Crystal & System & Method & Remark & CH$_3$ binding energy (positive = bound) vs. the free radical, charge state 0 before and after [eV] & Energy released on binding a free CH$_3$ radical, Fermi level at the middle of the GaN band gap [eV] \\
\hline
Ga dangling bond with three N back-bonds and added CH$_3$ near the Si$_3$N$_4$ interface on the polar faces of GaN & 0.6 Å into the GaN from interface 1, the Ga face, (0001), of GaN against Si3N4 & r²SCAN & one site in one model; the site was built around H, so may be tight; a lower structure may be missing; its depth differs with its charge; not checked against measurements & 1.51 & 0.72 \\